DFT results

r²SCAN predicts that alpha-quartz GeO2 (space group P3221) (remark: doubtful: it includes the strain energy of another functional's geometry) has a formation energy of -1.7 eV/atom. In the lab, it shows a formation enthalpy of -1.917 eV/atom (hexagonal).

PBE+D3 gives Cs3RbGa4S8 (space group C2) a formation energy of -1.3 eV/atom.